First-principles data

compound  case  theory  remark  enthalpy relative to the anatase structure [meV/atom]
rutile VO$_{2}$  external pressure of 3 GPa  PBE+U  doubtful: it includes the strain energy of another functional's geometry  0.690